First-principles data

Na$_{2}$Mg$_{2}$Zr$_{4}$Ru$_{3}$ (I4/mmm, no. 139) by r2SCAN meta-GGA -> E$_{form}$ -0.32 eV atom⁻¹
TiHg (P4/nmm, no. 129) by r2SCAN meta-GGA -> E$_{form}$ -0.09 eV atom⁻¹
Cu$_{2}$WO$_{4}$ (Cmc2$_{1}$, no. 36) by r²SCAN+U -> E$_{form}$ -1.48 eV atom⁻¹
gadolinium oxytelluride (I4/mmm, no. 139) by r²SCAN+rVV10 -> E$_{form}$ -3.24 eV atom⁻¹
Hf$_{2}$TiO$_{6}$ (P$\bar{1}$, no. 2) by r2SCAN meta-GGA -> E$_{form}$ -3.61 eV atom⁻¹
Ta$_{4}$SiS$_{8}$ (P6$_{3}$/mmc, no. 194) by r2SCAN meta-GGA -> E$_{form}$ -1.07 eV atom⁻¹
ordered Ba$_{0.5}$Ca$_{0.5}$Pd$_{2}$Si$_{2}$ (P4/mmm, no. 123) by r2SCAN meta-GGA -> E$_{form}$ -0.74 eV atom⁻¹
GdHg8P15 (P3m1) by r²SCAN+rVV10 -> E$_{form}$ -0.02 eV atom⁻¹